rev-vdW-DF2 with spin-orbit coupling predicts that a 4 ML thick WS2 film stacked as AbA-CaC-AcA-CbC (sites lettered from the bottom, anions in capitals) (remark: not checked against measurements) has a difference in mean electrostatic potential at the atomic sites (layer 2 minus layer 1, counted from the bottom) of 67.7 mV, a difference in mean electrostatic potential at the atomic sites (layer 3 minus layer 2, counted from the bottom) of 0.0 mV and a difference in mean electrostatic potential at the atomic sites (layer 4 minus layer 3, counted from the bottom) of -67.7 mV.